Within BEEF-vdW on rev-vdW-DF2 geometries, an ordered monolayer of the alcohol C12H26O (R-OH → RO* + ½ H2, R = dodecyl) on (111) face of bare silver (molecules packed at 5.56 per nm², 2 to a cell) (remark: not checked against measurements) is found to have an average reaction energy per adsorbate (uncoated surface and gas as reference, negative = favourable) of 0.03 eV and a work function of the surface without the monolayer of 4.65 eV.
Within BEEF-vdW on rev-vdW-DF2 geometries, an ordered monolayer of the phosphonic acid C10H6F17O3P (R-PO(OH)2 → RPO3H* + H*, R = 1H,1H,2H,2H-perfluorodecyl, H* on a surface anion) on bare AlN(10-10) (2.16 molecules per nm², 1 per cell) (remark: not checked against measurements; protons moved, so the layer isn't quite the equation's product) is found to have an average reaction energy per adsorbate (uncoated surface and gas as reference, negative = favourable) of -6.98 eV.